First-principles data

r2SCAN+rVV10 + SOC run on vacancy of Pt beside a vacancy of Se in free-standing monolayer 1T-PtSe2 (remark: an unsure charge correction; such values missed their lab check) finished: ε(2+/+) − Ev = -0.78 eV, Ec − ε(2+/+) = 2.17 eV, ε(+2/+1) vs. vacuum = -6.53 eV, ε(-/2-) − Ev = 1.88 eV, Ec − ε(-/2-) = -0.49 eV, ε(-1/-2) vs. vacuum = -3.87 eV
PBEsol on r2SCAN geometries run on Ag (Fm-3m), Co on Ag's site at the intrinsic stacking fault on (111) (remark: not checked against measurements) finished: segregation energy at the site closest to the fault plane (negative = bound) = 0.062 eV, minimum segregation energy among sites near the fault, negative if attractive = 0.001 eV
transition-state theory on optB88-vdW//r2SCAN+rVV10 run on clean W(110), bis(cyclopentadienyl)dimethylhafnium adsorbed on a full inhibitor layer of acetylacetone (enol) (bound by Hacac → C5H7O2* + ½ H2; 2.7 per nm²), less one molecule per cell,, 1.48 nm² cell, gas at 10 Pa (remark: not checked against measurements; with estimated vibrations) finished: base-10 logarithm of the equilibrium fractional coverage of the intact adsorbate at 250 °C, without reactions = -0.2
r2SCAN+rVV10 on rev-vdW-DF2 geometries run on bare Ru(0001), ordered monolayer of the alkyne C14H26 (R-C≡CH → RCC* + ½ H2, R = dodecyl), 3.97 molecules per nm², 1 per cell (remark: this kind of calculation missed its lab check; such changes were mostly too negative) finished: work function difference (coated minus uncoated) = -1.28 eV
rev-vdW-DF2 run on (201) CoSi surface (P2_13), outer planes as cut: Si/Co/Co/Co at depths of 0.0/0.2/0.3/0.8 Å (remark: not checked against measurements) finished: surface energy per unit area (at mid-range chemical potentials) = 2.93 J/m2, surface energy per unit area (Si-poor limit) = 2.78 J/m2, surface energy per unit area (Si-rich limit) = 3.09 J/m2
HSE06 ΔSCF on r2SCAN+rVV10 geometries run on bare amorphous InGaZnO4, C atom (bonded to 2 F and C, and to O of the surface; one of 2 alike) of intact adsorbed hexafluorobutadiene, coverage 0.86 per nm² (remark: its lab check passed, but had no case like this; one small patch, and a learned potential made the glass; a bond of the surface opens) finished: C 1s core ionization energy (relative to the vacuum level of the surface with no adsorbate, calibrated using one experimental peak) = 296.50 eV
transition-state theory on optB88-vdW//r2SCAN+rVV10 (no better than guessing on published processes) run on clean TiN(100) vs. a-SiO2 with 4.1 OH/nm², initial uptake of bis(ethylbenzene)molybdenum after the inhibitor ethanol (100 Pa; a layer with a one-molecule gap in each cell wherever it stays), precursor at 10 Pa (remark: r2SCAN+rVV10 missed its lab check on sticking probabilities; first steps on ideal surfaces, not a film's selectivity; one patch of a glass that a learned potential made; the limits are for a further step that takes 1 s or no time; the slab has a lower form; this approach missed its lab check on selectivity; uptake on SiO2 is rough; uptake on TiN(100) is rough) finished: lower limit of log10 of the uptake rate on TiN(100) over that on SiO2 at 150 °C = -22.9, lower limit of log10 of the uptake rate on TiN(100) over that on SiO2 at 250 °C = -17.6, lower limit of log10 of the uptake rate on TiN(100) over that on SiO2 at 350 °C = -14.7, upper-bound log10 uptake-rate ratio TiN(100)/SiO2 at 150 °C = -19.7, upper-bound log10 uptake-rate ratio TiN(100)/SiO2 at 250 °C = -13.3, upper-bound log10 uptake-rate ratio TiN(100)/SiO2 at 350 °C = -8.9
rev-vdW-DF2 run on CHCCHCHC* dissociation into CHCCH* + CHC* on the nitrogen-terminated (10-11) surface of ε-TaN (remark: this method missed its lab check; the barrier may be far too high, as the path may not begin at the reactant's lowest pose) finished: reaction barrier measured from the adsorbed reactant = 1.29 eV
ωB97M-V//ωB97X-D3(BJ) run on gaseous HfBr3, name: hafnium tribromide finished: Hf(5d) character of the hole left by vertical ionisation = 65 %, Hf(6s) character of the hole left by vertical ionisation = 27 %, proportion of the orbital vacated on vertical ionisation lying outside the occupied shells of the free atoms = 8 %, r.m.s. radius of the orbital that loses an electron on vertical ionisation = 1.5 angstrom
r²SCAN run on amorphous Ga2O3, O atom (bonded to 3 Ga at 1.84 to 2.26 Å), defect-free, quenched sample 4 (remark: such values missed their lab check; a learned potential made the glass; the sign means little, as η is near 1) finished: ¹⁷O NMR quadrupolar coupling parameter C_Q = -4.57 MHz, η (EFG) = 0.96
r²SCAN run on A-type La2O3, F_O center, charge +1, on the O site with 6 La at 2.73 Å finished: La Bader charge (mean of 6 atoms, 2.8 Å from defect centre) = 2.09 e, O Bader charge (mean of 6 atoms, 3.1 Å from defect centre) = -1.37 e, O Bader charge (mean of 3 atoms, 3.9 Å from defect centre) = -1.44 e, O Bader charge (mean of 6 atoms, 5.1 Å from defect centre) = -1.36 e
ωB97M-V/C-PCM//B3LYP-D4 run on Ge–Ge bond scission by HF2⁻ in water for the germanium model cluster GeH2(OH)–GeH3, 3 further explicit waters, etchant at 1 mol/L, direct path with no adduct (remark: this method missed its lab check; the change with temperature is unreliable; the vibrations don't confirm a saddle; ωB97M-V's barriers for Ge and SiGe are far above those from measured etch rates) finished: log10 of the reaction rate per bond in 1/s from the Eyring equation at 80 °C with 1 M etchant = -6.9
scalar-relativistic ωB97M-V run on isolated neutral Cr–Bi diatomic system, lowest electronic state found, relative to the separate atoms (remark: not checked against measurements) finished: V(r = 0.7 Å) = 801.0 eV, V(r = 0.8 Å) = 481.8 eV, V(r = 0.9 Å) = 305.2 eV, V(r = 1 Å) = 200.3 eV
r2SCAN+rVV10 run on amorphous SiO2 with 4.1 OH/nm², reaction Al(iBu)3 → AlC8H18* + C4H9* (Al(iBu)3 = triisobutylaluminium), 1.45 nm² cell (remark: one patch of a glass that a learned potential made; the slab has a lower form) finished: Bader charge on the reacting Si atom in the transition state = 3.25 e, Bader charge on the reacting O atom in the transition state = -1.75 e, Bader charge on the reacting Al atom in the transition state = 2.40 e, Bader charge on the reacting C atom in the transition state = -0.76 e
HISS run on Cl_O in amorphous In-Ga-Zn-O (In:Ga:Zn = 1:2:1), at an O site originally bonded to Zn at 1.99 Å, In at 2.16 Å, Ga at 2.18 Å, In at 2.23 Å (remark: a learned potential made the glass; not checked against measurements; one site in one model) finished: ΔE_rxn of O vacancy filling (½Cl2 reference, charge 0 → +1, EF = EC, negative when favored) = -1.60 eV, ΔE_rxn of O vacancy filling (½Cl2 reference, charge +2 → +1, EF = EC, negative when favored) = -2.93 eV
CCSD(T)-corrected RPA+rSE//r2SCAN+rVV10 run on HCl on the 2×1 Si(100) surface, each dimer half NH2- and half H-terminated, with the NH2 ends all on one side of the row, coverage 0.85 per nm², intact (remark: not checked against measurements; at best metastable, as a reacted form is lower in r2SCAN+rVV10) finished: ΔE_ads (negative means binding) = -0.22 eV